Computed values

SrMg2TeO6 in R-3 / PBEsol / formation energy -2.17 eV/atom
trigonal arsenic(III) selenide in P-3m1, #164 / r2SCAN-L (remark: doubtful: it includes the strain energy of another functional's geometry) / formation energy -0.06 eV/atom [observed: As2Se3 (phase not stated): formation enthalpy = -24.5 kcal/mol (298 K)]
cubic ScAgPb in F-43m, #216 / r2SCAN / formation energy -0.34 eV/atom
tetragonal TiSnO4 in I-4m2, #119 / PBEsol / formation energy -2.35 eV/atom
orthorhombic Ta2TiW5 in Pmm2, #25 / PBEsol / formation energy 0.07 eV/atom
rhombohedral Ag2Cu3Ge in R-3m, #166 / r2SCAN / formation energy 0.04 eV/atom
NiAl5 in C2/m / HSE06 (remark: doubtful: it includes the strain energy of another functional's geometry) / formation energy -0.15 eV/atom
trigonal BaZnAsH in P3m1, #156 / HSE06 / formation energy -0.83 eV/atom
orthorhombic CdHg4S2Se3 in Imm2, #44 / PET-MAD-S 1.6 (machine-learned potential) / formation energy -0.34 eV/atom
orthorhombic NbWO5 in Amm2, #38 / r2SCAN / formation energy -2.51 eV/atom
hexagonal BaSbSi in P-6m2, #187 / rev-vdW-DF2 / formation energy -0.38 eV/atom
YScInN3 in I4mm / LDA / formation energy -1.64 eV/atom
trigonal In7SnPb in P312, #149 / r2SCAN / formation energy 0.03 eV/atom
tetragonal MgLaRhSi2 in I-4m2, #119 / MACE-MPA-0 (machine-learned potential) / formation energy -0.75 eV/atom
orthorhombic In2AlGaNSb3 in Pmm2, #25 / LDA / formation energy 0.01 eV/atom
rhombohedral Sc2AsTe in R-3m, #166 / MACE-MPA-0 (machine-learned potential) / formation energy -1.32 eV/atom
ZnY2 in P4/mmm / HSE06 (remark: doubtful: it includes the strain energy of another functional's geometry) / formation energy -0.25 eV/atom
trigonal RhPt2 in P-3m1, #164 / RPA@r2SCAN / formation energy 0.01 eV/atom
orthorhombic WMoIrRh in Pmmm, #47 / HSE06 (remark: doubtful: it includes the strain energy of another functional's geometry) / formation energy -0.29 eV/atom
triclinic Ga6N2P2SbAs in P1, #1 / r2SCAN+SOC (remark: doubtful: it includes the strain energy of another functional's geometry) / formation energy -0.28 eV/atom
tetragonal BeHg3Te4 in I-42m, #121 / PET-OMat-S (machine-learned potential) / formation energy -0.20 eV/atom
rhombohedral Sc2GeS4 in R-3m, #166 / rVV10 / formation energy -0.88 eV/atom
triclinic YScHf2Ag2 in P-1, #2 / PET-MAD-S 1.6 (machine-learned potential) / formation energy -0.13 eV/atom
cubic Cu2ZnPd in Fm-3m, #225 / PET-OMAD-S (machine-learned potential) / formation energy -0.18 eV/atom
trigonal V2SSe2Te in P3m1, #156 / HSE06+D3(BJ) / formation energy -0.85 eV/atom
Ti3Zn2Si in P4/mmm / HSE06 (remark: doubtful: it includes the strain energy of another functional's geometry) / formation energy -0.30 eV/atom
rhombohedral barium hexafluoronickelate(IV) in R-3m, #166 / HSE06 / formation energy -2.63 eV/atom
tetragonal Ti3Mo2Pd in P4/mmm, #123 / PBEsol / formation energy -0.31 eV/atom
Ca3SeSi2C in Cmmm / TPSS (remark: doubtful: it includes the strain energy of another functional's geometry) / formation energy -0.56 eV/atom
cubic calcium scandium oxide in Fd-3m, #227 / HSE06 (remark: doubtful: it includes the strain energy of another functional's geometry) / formation energy -3.55 eV/atom
monoclinic MgCu2SiO3Se in Cm, #8 / PBEsol / formation energy -1.44 eV/atom
ScCu4Sn in F-43m / LDA / formation energy -0.25 eV/atom